Q: What does DFT (PBEsol) give for Ag2ZnSiS4 in Pc (+1.5% uniaxial strain along [001])?
A: The electron effective mass is 0.19 m0.

Q: What does HSE06+D3 give for C$_{10}$H$_{10}$F$_{6}$ClN$_{2}$P in C2/m (+4.5% shear strain between [100] and [010])?
A: The electron effective mass is 3.47 m0.

Q: What does r2SCAN+D4 give for Mg$_{4}$CdZnS$_{6}$ in P2/m (at 2 GPa)?
A: The electron effective mass is 0.33 m0.

Task: estimate the DFT (PBEsol) result for MgCd4Zn3S8 in P3m1 (+0.8% uniaxial strain along [0001]).
Answer: electron effective mass 0.15 m0

Task: estimate the AM05 result for Cs$_{2}$H$_{2}$SSe in P-1 (at 1.5 GPa).
Answer: electron effective mass 0.43 m0

Q: What does DFT (PBEsol) give for Ag$_{2}$CdZn$_{3}$Ga$_{2}$S$_{8}$ in P1 (+3% uniaxial strain along [010])?
A: The electron effective mass is 0.15 m0.

Task: estimate the DFT (PBEsol) result for BeZn$_{2}$Se$_{2}$Te in P3m1 (+2.25% biaxial strain in the (10-10) plane, other dimensions held).
Answer: electron effective mass 0.11 m0

Task: estimate the DFT-LDA result for Na$_{2}$BeGeP$_{2}$ in P3m1.
Answer: electron effective mass 0.37 m0

Q: What does r2SCAN+rVV10 give for C$_{7}$H$_{5}$ClO$_{2}$ in P2$_{1}$ (remark: doubtful)?
A: The electron effective mass is 3.31 m0.

Task: estimate the DFT (PBEsol) result for In2Si2O7 in C2/m.
Answer: electron effective mass 0.35 m0

Task: estimate the mBEEF result for C$_{10}$H$_{8}$ClN$_{3}$ in P-1.
Answer: electron effective mass 4.61 m0

Q: What does mTASK give for Bi2SSe2 in C2/m (at 0.5 GPa)?
A: The electron effective mass is 0.32 m0.

Task: estimate the r2SCAN meta-GGA result for Cd$_{2}$Zn$_{2}$TeS$_{3}$ in Cm.
Answer: electron effective mass 0.15 m0

Task: estimate the BLYP result for LaCsSeTe in R3m.
Answer: electron effective mass 0.76 m0

Task: estimate the DFT-LDA result for Mg$_{2}$NCl in R-3m.
Answer: electron effective mass 0.24 m0

Task: estimate the r2SCAN meta-GGA result for BaSr$_{2}$MgAs$_{2}$O in I4mm.
Answer: electron effective mass 0.18 m0

Q: What does DFT (PBEsol) give for CsYMnCl6 in P-31m (remark: doubtful)?
A: The electron effective mass is 2.39 m0.

Q: What does optPBE-vdW give for CsKMg$_{2}$BiSb in Aem2?
A: The electron effective mass is 0.11 m0.

Task: estimate the vdW-DF-C09 result for InAl$_{2}$B$_{2}$Sb$_{4}$As in Imm2.
Answer: electron effective mass 0.17 m0

Task: estimate the HSE06 hybrid DFT result for In3Y4BN8 in P3m1 (at 5 GPa).
Answer: electron effective mass 0.17 m0

Task: estimate the BEEF-vdW result for Mg$_{3}$Cd$_{2}$ZnTe$_{6}$ in P-4m2.
Answer: electron effective mass 0.13 m0

Q: What does DFT-LDA give for pyrochlore Sc2Si2O7 in Fd-3m?
A: The electron effective mass is 1.67 m0.

Q: What does DFT (PBEsol) give for Li$_{3}$AgCl$_{4}$ in R3m?
A: The electron effective mass is 0.60 m0.

Q: What does DFT (PBEsol) give for a sheet of WSeTe (remark: doubtful)?
A: The electron effective mass is 0.52 m0.